Computed values

formula; symmetry; case; theory; result
Cu₃SnSb (copper tin antimonide); P2₁/m; -; DFT-PBEsol; calculated band gap Eg 0.00 eV
SiTeI; C2/m; Se substituting for Te, 5.56% Se; DD-r²SCANH; "calculated largest energy gap near the Fermi level 2.237 eV; calculated energy separation between the highest filled and lowest empty states 2.237 eV"
HfTaGe (hafnium tantalum germanide); P4/nmm; (001) face, 7.4-Å-thick slab; r²SCAN+SOC; surface formation energy 2.24 J/m²
BaRuIn₃ intermetallic; Pm-3m; -; hybrid DFT (HSE06); density of electronic states g(E) within roughly 0.4 eV on either side of the Fermi level 0.463 states/eV per atom